Computed values

Be₄S₃O in Amm2, #38 by r²SCAN -> electron effective mass 0.54 m_0
Au₂Sr₂AsPO₈ in Amm2, #38 by r2SCAN+D3(BJ) -> electron effective mass 0.45 m_0
InGa₂Y₃N₆ in C2/m, #12 by HSE -> electron effective mass 0.15 m_0
Ca₂BaO₃ in Immm, #71 by r²SCAN -> electron effective mass 0.61 m_0
In₃Sc₂YTe₄S₂ in C2, #5 by r2SCAN+SOC -> electron effective mass 1.08 m_0
Cd2Si2PSb3 in C2 by GGA-PBEsol -> electron effective mass 0.06 m_0
Ca4PAsBr2 in P2/m by r²SCAN (remark: doubtful) -> electron effective mass 0.47 m_0
ordered Ge₁.₅Sn₀.₅O₃ in R3̄, #148 by GGA-PBEsol -> electron effective mass 0.85 m_0
NbCrSr₂O₆ in C2/m, #12 by r2SCAN+rVV10 (remark: not the ground state) -> electron effective mass 0.62 m_0
ScGa2AlN4 in P-4m2 by r²SCAN -> electron effective mass 0.30 m_0
TiLi₂I₆ in R3̄, #148 by r2SCAN+rVV10+SOC (remark: doubtful) -> electron effective mass 1.84 m_0
GaTlSSe in P6₃mc, #186 by r2SCAN+D3(BJ) -> electron effective mass 0.11 m_0
La₂CF₂ in P3̄m1, #164 by GGA-PBEsol -> electron effective mass 0.67 m_0
AlB₄N₅ in I4̄m2, #119 by GGA-PBEsol -> electron effective mass 0.50 m_0
MgZnGe2As4 in Pc by r²SCAN -> electron effective mass 0.08 m_0
H₂AsPZrO₆ in P3, #143 by DFT-LDA -> electron effective mass 1.85 m_0
Pd₃Rb₂Se₄ in Fmmm, #69 by GGA-PBEsol -> electron effective mass 0.66 m_0
SnGe₅S₂Te₄ in Cm, #8 by HSE (remark: doubtful) -> electron effective mass 0.23 m_0
Lu₄N₂TeSSe in Cm, #8 by vdW-DF-C09 -> electron effective mass 0.50 m_0
BaLu2ZnSe5 in I4/mcm by GGA-PBEsol (remark: doubtful) -> electron effective mass 0.33 m_0
Pt₂Sn₃S₈Se₂ in P3m1, #156 by optB86b-vdW (remark: doubtful: the gap is so narrow that the bands may be inverted) -> electron effective mass 0.45 m_0
As₄Se₅ in P2₁/m, #11 by r2SCAN+D3(BJ) -> electron effective mass 0.53 m_0
Zn₃HgMg₂Te₆ in P3m1, #156 by TASK -> electron effective mass 0.16 m_0
TlPO₄ (thallic phosphate) in I4̄, #82 by WC -> electron effective mass 1.18 m_0